Calculated properties

α-cristobalite SiO2(101) surface with 4.9 single silanol groups per nm², O atom (in C7H19HfN2O; bonded to C and Hf; accepting an H bond from O) of the adsorbed product of the step O-Hf(NEtMe)3* + MeOH → O-Hf(NEtMe)2(OMe)* + HNEtMe (earlier: Hf(NEtMe)4 binds at O-H and loses NEtMe as HNEtMe), at a coverage of 0.61/nm²
functional: r2SCAN ΔSCF on r2SCAN+rVV10 geometries
remark: its lab check passed, but had no case like this; the product may have lower forms
O 1s XPS peak position on a binding-energy scale zeroed at the adsorbate-free surface's vacuum level and calibrated with one measured line: 536.79 eV
XPS chemical shift of O 1s from the substrate component: -1.18 eV
initial-state contribution to the substrate-referenced oxygen 1s binding-energy shift: -0.63 eV
O 1s core-level shift from the substrate line (final-state part only): -0.55 eV

hydroxylated monoclinic HfO2(-111) surface (2.3 terminal OH/nm², 2.3 bridging OH/nm²), O atom (in C2F3O2; bonded to C, and to Hf of the surface; one of 2 alike) of the adsorbed product of the step OH* + CF3COOH → O2CCF3* + H2O, at a coverage of 0.76/nm²
functional: r2SCAN ΔSCF on r2SCAN+rVV10 geometries
remark: its lab check passed, but had no case like this; the product may have lower forms
O 1s XPS peak position on a binding-energy scale zeroed at the adsorbate-free surface's vacuum level and calibrated with one measured line: 537.64 eV
XPS chemical shift of O 1s from the substrate component: 2.44 eV
initial-state contribution to the substrate-referenced oxygen 1s binding-energy shift: 1.33 eV
O 1s core-level shift from the substrate line (final-state part only): 1.11 eV